Within HSE06@PBE, the (100) surface of ferruccite (NaBF$_{4}$) (10.2 Å thick layer) is found to have an ionization potential of 11.27 eV.